* HfO2, O primary knock-on atom (PKA), monoclinic baddeleyite structure with a < b < c and β = 99°, knocked-on atom with 3 bonded Hf neighbours, 192-atom cell, 0 K, initial velocity along [-0.48 0.21 1], 46° from aiming at a bonded neighbour, path missing the O atom 2.5 Å ahead by 1.1 Å, single trajectory after a 88.7 eV recoil: r²SCAN molecular dynamics (remark: the pseudopotentials are a few % off in the closest collision) distance between the recoiling atom and its original site 313.81 fs into the recoil 4.46 Å, distance between the recoiling atom and its original site 469.51 fs into the recoil 4.34 Å, distance between the recoiling atom and its original site 702 fs into the recoil 4.13 Å
* ordered In0.5Ga0.5As, In primary knock-on atom (PKA), ZB with CuAu ordering, 4 As nearest neighbours, 144-atom cell, 0 K, PKA direction ~3° off [-1-1-1], 67° off the nearest-neighbour bond, straight-line miss distance 2.1 Å at the As atom 4.3 Å ahead, single run at 9.09 eV: r²SCAN molecular dynamics (remark: may be off, as a trajectory didn't conserve energy well) distance between the recoiling atom and its original site 73.68 fs into the recoil 2.42 Å, distance between the recoiling atom and its original site 113.23 fs into the recoil 3.18 Å, distance between the recoiling atom and its original site 165.73 fs into the recoil 3.67 Å, distance between the recoiling atom and its original site 248.23 fs into the recoil 4.02 Å, distance between the recoiling atom and its original site 375.73 fs into the recoil 4.17 Å, distance between the recoiling atom and its original site 563.23 fs into the recoil 4.91 Å
* WSe2, W primary knock-on atom (PKA), 2H stacking, 6 Se nearest neighbours, 0 K, 150-atom cell with r2SCAN+rVV10 lattice parameters, initial velocity roughly 3° from [10-10], at 65° to a bond, line of flight passing 1.5 Å from the W atom 2.9 Å ahead, individual trajectory for a 29.7 eV recoil: r²SCAN molecular dynamics distance between the recoiling atom and its original site 1057.03 fs into the recoil 2.65 Å
* InP in F-43m, cubic, P primary knock-on atom (PKA), single 14.3 eV recoil along [-0.2 -1 -0.57] in a 144-atom cell at 0 K, 4-fold In coordination, launched 29° from the vector to a bonded neighbour, initial line of flight passing 1.2 Å from the In atom 2.2 Å ahead: r²SCAN molecular dynamics distance between the recoiling atom and its original site 433.84 fs into the recoil 3.08 Å, distance between the recoiling atom and its original site 652.87 fs into the recoil 3.02 Å
* BN in F-43m, recoiling N atom, bonded to 4 B, 184-atom cell at 0 K, kicked along [-0.08 -1 -0.75], 33° from pointing at a bonded neighbour, on a line that passes 0.4 Å from the N atom 2.5 Å ahead, one trajectory after a recoil of 32.6 eV: r²SCAN molecular dynamics distance between the recoiling atom and its original site 2.66 fs into the recoil 0.54 Å, distance between the recoiling atom and its original site 3.75 fs into the recoil 0.74 Å, distance between the recoiling atom and its original site 5.54 fs into the recoil 1.00 Å, distance between the recoiling atom and its original site 7.7 fs into the recoil 1.27 Å, distance between the recoiling atom and its original site 12.05 fs into the recoil 1.70 Å, distance between the recoiling atom and its original site 18.26 fs into the recoil 2.11 Å